Calculated properties

Crystal, Space group, Theory, Net moment [μB per atom]
Fe₁₂Rh₁₆Ga₃, "Fm3̄m, #225", DFT-r2SCAN, 1.73
Mg₇Si₆PoF₄₂, "R3̄, #148", DFT-r2SCAN, 0.00
Mg7Pt23Au4, Cmmm, DFT-r2SCAN, 0.00
LaPt₂Si₂, "P4/nmm, #129", DFT-r2SCAN, 0.00
NiAg₄O, "I4/mmm, #139", DFT-r2SCAN, 0.00
Ni5Al6, Immm, DFT-r2SCAN, 0.00
SrCu₂(BO₃)₂, "I4̄2m, #121", DFT-r2SCAN, 0.00
V₂RuOs₂Te, "I4/mmm, #139", r²SCANh, 0.00